crystal	system	theory	remark	summed IR stretch intensity (before the step, E ⊥ surface) [km/mol]
H-covered Si(001)-2×1	cell's unreacted Si-H bonds (14, held in place) around the step H* + H* → H2(g) (with both atoms from the first of two neighbouring top atoms that aren't dimerised (SiH-H and SiH-H); each site atom also has an outer H), 2.4 nm² cell	PBEsol Born charges	not checked against measurements; rough, from few k-points	184
amorphous SiO2 with 4.1 OH per nm²	cell's unreacted O-H bonds (4, held in place) around the step O-H* + Si2Cl6 → O-Si(SiCl3)Cl2* + HCl (SiCl3 = trichlorosilyl), 1.5 nm² cell	PBEsol Born charges	not checked against measurements; one small patch, and a learned potential made the glass; rough, from few k-points	34